Within the study of adsorption in HSE06 (starting from r2SCAN+rVV10's structures), the (0 0 1) surface plane of InTiSBr5 (P-1) is found to have an adsorption energy of H by HSE06 of -0.07 eV.
Within the study of adsorption in HSE06 (starting from r2SCAN+rVV10's structures), the (0 0 1) surface plane of InTiSeBr5 (P2) is found to have an adsorption energy of H by HSE06 of -0.37 eV.